Computed values

compound; space group; system; theory; result
TiAl3-type Pt3V; -; ε_[110] = +1.5%, uniaxial; MEAM (force field); "strain energy Es 3.679 meV atom⁻¹; axial stress under uniaxial loading (tensile positive) 5.920 GPa"
Na2LaBiTeS3; Pm; +0.5% uniaxial strain along [001]; LDA; "strain energy Es 0.138 meV atom⁻¹; axial stress under uniaxial loading (tensile positive) 0.322 GPa"
W; Pm-3n; +1.5% biaxial strain in the (001) plane; spline MEAM (force field); "strain energy Es 12.54 meV atom⁻¹; direction-averaged in-plane stress σip (positive for tension) 8.211 GPa"
CaWO4; I41/a; +0.75% biaxial strain in the (001) plane; PET-MAD-S 1.6 (machine-learned potential); "strain energy Es 0.778 meV atom⁻¹; direction-averaged in-plane stress σip (positive for tension) 1.264 GPa"